DFT results

crystal; case; functional; result
metathesis reaction W(CH3)6 + Si2H6 → WH(CH3)5 + CH3SiH2SiH3 in the gas phase; -; ωB97X-D3(BJ); "first reactant's reacting W–C bond length 2.13 Å; BO_Mayer(W–C) of the reacting bond in reactant 1 1.09; Hirshfeld charge q_W in reactant 1 0.64 e; d(Si–H) of the reacting bond in the second reactant 1.49 Å; second-reactant Mayer bond order for the Si–H bond that undergoes reaction 0.95; Si Hirshfeld charge (reaction site, second reactant) 0.2 e"
protonolysis reaction WH(CH3)5(g) + H2(g) → WH2(CH3)4(g) + CH4(g); -; ωB97X-D3(BJ); "first reactant's reacting W–C bond length 2.13 Å; BO_Mayer(W–C) of the reacting bond in reactant 1 1.08; Hirshfeld charge q_W in reactant 1 0.58 e; second-reactant H-H bond length for the bond that reacts 0.76 Å; H-H Mayer bond order (reacting bond, second reactant) 1.00"
metathesis reaction WF6 + In(CH3)3 → W(CH3)F5 + In(CH3)2F in the gas phase; -; ωB97X-D3(BJ); "length of the newly formed W–C bond in the first product 2.11 Å; Mayer bond index for the W-C bond formed in the first product 1.09; Hirshfeld partial charge on the W atom of the first product 0.93 e; d(In–F) of the new bond in the second product 1.98 Å; In–F Mayer bond order in the second product (new bond) 0.78; q(In) (Hirshfeld, second product) 0.68 e"
product adduct in the gas-phase ligand-exchange reaction of W(CH3)6 with AlCl3 to give W(CH3)5Cl and Al(CH3)Cl2; in the singlet electronic state; ωB97X-D3(BJ); "scissile W–C bond distance 4.91 Å; bond order (Mayer) of the W–C bond broken on going from reactants to products 0.00; scissile Al–Cl bond distance 2.23 Å; bond order (Mayer) of the Al–Cl bond broken on going from reactants to products 0.75; W–Cl distance (bond formed in the reaction) 2.68 Å; bond order (Mayer) of the W–Cl bond formed on going from reactants to products 0.47"